With DFT-r2SCAN, we obtain for the (11-20) surface of V2ZnN (space group R-3m) (4.3 Å film) a surface energy of 2.4 J/m^2.

With HISS+SOC, we obtain for the (001) facet of Sr8N4O (space group F-43m) (10.8-Å-thick slab) (remark: doubtful: it includes the strain energy of another functional's geometry) a surface energy of 0.5 J/m^2.

Calculations on the (11-20) facet of TlCdSbCl6 (space group P312) (3.4-Å-thick slab) with DFT-PBEsol yield a surface energy of 0.2 J/m^2.

With BLYP, we obtain for the (001) facet of OsGa2 (space group Fddd) (8.7-Å-thick slab) (remark: doubtful: it includes the strain energy of another functional's geometry) a surface energy of 1.1 J/m^2.